{"compound": "monoclinic HfO2", "system": "defect pair of oxygen-site fluorine and hafnium-site titanium, charge 0, spin 1/2, on the O site with 3 Hf at a mean 2.08 Å, about C1 symmetry, nucleus: Hf with 7 O at 2.06 to 2.26 Å, 3.33 Å from the atom with the most spin", "method": "DD-PBE0 on HSE06 geometries", "remark": "hardly checked against measurements for such a metal; the isotropic part lacks core polarization", "isotropic ¹⁷⁷Hf hyperfine coupling a [MHz]": 8.89, "axial ¹⁷⁷Hf hyperfine coupling b (A∥ = a + 2b) [MHz]": 0.25}
{"compound": "H_fcc/Ru(0001) at θ_H = 1", "system": "surface Ru atom (bonded to 2 H and 9 Ru, and to O of the adsorbate; level with the adsorbate-free surface's top heavy atom) beside intact adsorbed SO2, coverage 0.99 per nm²", "method": "PBEsol ΔSCF on r2SCAN+rVV10 geometries", "remark": "a bond of the surface opens", "core-level Ru 3d5/2 binding energy (from the Fermi level, calibrated to one measured line) [eV]": 279.98, "core-level Ru 3d5/2 binding-energy shift (relative to the substrate's own line) [eV]": -0.02}
{"compound": "low-density a-InGaZnO4 model with ρ = 4.75 g·cm⁻³", "system": "O atom (neighbours Zn at 1.89 Å (which has 4 O), Zn at 1.99 Å (4 O), Zn at 2.01 Å (4 O), In at 2.21 Å (5 O); 3.47 Å from the defect) at an O vacancy holding one H (charge 0; as H on metal; the missing O was bonded to 3 In; nearest metals In at 1.8 Å, In at 2.0 Å, In at 2.2 Å, Zn at 3.1 Å and Zn at 3.3 Å)", "method": "LAK on r2SCAN geometries", "remark": "a learned potential made the glass; it may ionize in a larger cell; this form is never the stable one in HSE06", "net s spin on the atom (in its PAW sphere) [electrons]": 0.004, "net p spin on the atom (in its PAW sphere) [electrons]": 0.034}
{"compound": "aqueous-phase [Pt(NO3)2(H2O)2]", "system": "square planar, singlet, ligand bound by 2 O; ligand, in any protonation state: nitrate", "method": "ωB97M-V/SMD//B3LYP-D4 with no outer waters", "HOMO energy [eV]": -10.045, "LUMO energy (may be a diffuse state) [eV]": 0.257, "continuum solvation energy [kJ/mol]": -94.3, "dipole moment [D]": 13.50}
{"compound": "surface reaction SiH2Cl2(ad) → SiHCl2(ad) + H(ad) on the Si termination of C54-TiSi2(111) in the presence of 5.9 preadsorbed I atoms per nm²", "system": "1.36 nm² cell", "method": "r2SCAN+rVV10//rev-vdW-DF2", "remark": "not checked against measurements; the surface itself rearranges; the layer rearranges into a lower form than its reference; an adsorbed state may be short-lived; the layer has a lower arrangement that the search missed", "reaction energy (each species adsorbed separately) [eV]": 0.33}
{"compound": "wurtzite GaN", "space_group": "P63mc", "system": "As on N's site next to Zn on Ga's site, charge -1, atom: As with 3 Ga at 2.24 to 2.25 Å and 1 Zn at 2.26 Å, part of the defect", "method": "HSE06 ΔSCF on r2SCAN geometries", "remark": "such values missed their lab check", "core-level As 3d binding-energy shift (relative to As on Ga's site at charge +2) [eV]": -5.93}
{"compound": "ordered Ga0.75Al0.25P", "space_group": "#215", "system": "gallium-site molybdenum, an ordered alloy", "method": "DFT-r2SCAN", "distance from the Mo atom to its nearest neighbour, P (charge +1) [Å]": 2.39, "displacement of the Mo atom from the lattice site (charge +1) [Å]": 0.01, "distance from the Mo atom to its nearest neighbour, P (charge 0) [Å]": 2.37, "displacement of the Mo atom from the lattice site (charge 0) [Å]": 0.01, "distance from the Mo atom to its nearest neighbour, P (charge -1) [Å]": 2.35, "displacement of the Mo atom from the lattice site (charge -1) [Å]": 0.01}
{"compound": "elementary step CHCHCHCC* + O* → CCHCHCC* + OH* on Ir(100)", "method": "RPBE//rev-vdW-DF2", "remark": "not checked against measurements", "reaction energy (each species adsorbed separately) [eV]": 0.20}
{"compound": "pristine Ta(110)", "system": "N atom (bonded to 2 C and Hf) of intact adsorbed HfCp(NMe2)3, coverage 0.81 per nm²", "method": "r2SCAN+rVV10", "remark": "partly dissociated, with a bond stretched by over 18%", "bond length N-C [Å]": 1.45, "bond length N-Hf [Å]": 2.09, "height above the adsorbate-free surface's top heavy atom [Å]": 4.6}
{"compound": "AlTi2C", "space_group": "#194", "system": "vacancy-assisted magnesium migration, on Al's site, paired with a vacancy of Al", "method": "PBEsol on r2SCAN geometries", "remark": "not checked against measurements; activation energies built on it missed their lab check", "migration barrier (within the (001) plane) [eV]": 0.84, "top of the highest hop in which the guest moves (above the lowest guest-vacancy pair) [eV]": 0.75}
{"compound": "Ta2N", "space_group": "#164", "system": "free-standing 0.65 nm diameter [0001] nanowire, 12 atoms per repeat, as Ta8N4", "method": "PBEsol on rescaled r2SCAN geometries", "remark": "not checked against measurements", "excess energy over the bulk crystal (0 K) [eV/atom]": 1.612, "excess energy per nominal surface area (0 K) [J/m²]": 3.15}
{"compound": "reaction H2* → 2 H* on Si-terminated IrSi(011) (axes b < a < c) precovered with 8.9 Cl per nm²", "system": "1.57 nm² cell", "method": "harmonic transition-state theory on r2SCAN+rVV10//rev-vdW-DF2", "remark": "the same calculation in rev-vdW-DF2 missed its lab check on clean surfaces' barriers", "log10 of the forward rate constant in s⁻¹ (200 °C)": 13.0, "log10 of the forward rate constant in s⁻¹ (300 °C)": 13.1, "log10 of the forward rate constant in s⁻¹ (400 °C)": 13.1, "log10 of the backward rate constant in s⁻¹ (300 °C, per site at unit coverages)": 1.4, "log10 of the reaction probability per collision from the gas (300 °C, if the layer doesn't block it)": -0.3}